compound  space group  method  result
Sr4CuAu3  Pmm2  r²SCAN  R(450 nm) 41 %; R(550 nm) 48 %; R(633 nm) 55 %; R(650 nm) 55 %
VFe2Pt8  C2/m  r²SCAN  per-atom electron population of the occupied V(3d) states 3.7; occupied V 3d band center relative to the Fermi level -2.23 eV; per-atom electron population of the occupied Fe(3d) states 6.4; occupied Fe 3d band center relative to the Fermi level -3.84 eV; per-atom electron population of the occupied Pt(5d) states 9.0; occupied Pt 5d band center relative to the Fermi level -3.69 eV
Cu5Al  P-62m  r²SCAN  unscreened Drude plasma energy 8.05 eV; lowest of the three principal unscreened plasma energies 7.63 eV; lowest plasmon frequency 13.95 eV; plasmonic quality factor −ε1/ε2 at 633 nm 2.1; opaque-surface solar absorptance α_sol 22 %; light transmittance τv of a 10 nm layer 37 %
Ti4C2ON  R-3m  r²SCAN  principal component of the electric field gradient at the carbon site 0.14 ×10²¹ V/m²; carbon electric field gradient (EFG) asymmetry parameter 0.00; principal component of the electric field gradient at the oxygen site -0.34 ×10²¹ V/m²; oxygen electric field gradient (EFG) asymmetry parameter 0.00; abs(CQ) for O 0.209 MHz; max. NQR freq. (O) 0.063 MHz